| Crystal | System | Functional | Remark | r(projectile–nearest atom) at t = 32.5 fs [Å] | r(projectile–nearest atom) at t = 33.5 fs [Å] | r(projectile–nearest atom) at t = 62.6 fs [Å] | r(projectile–nearest atom) at t = 143.9 fs [Å] | r(projectile–nearest atom) at t = 282.7 fs [Å] | r(projectile–nearest atom) at t = 378.7 fs [Å] |
|---|---|---|---|---|---|---|---|---|---|
| bare Si(100)-p(2×2) surface with asymmetric dimers | one impact of a neutral 25 eV Cl atom, θ = 0° from the surface normal, impact parameter b = 1.79 Å (Si, top layer) and 0.84 Å (Si, depth 1.4 Å), T$_{slab}$ = 0 K, depth = 0 at the topmost host atom, negative above | r2SCAN molecular dynamics | one trajectory, not a mean | 1.60 | 1.60 | 2.08 | 2.51 | 2.28 | 2.26 |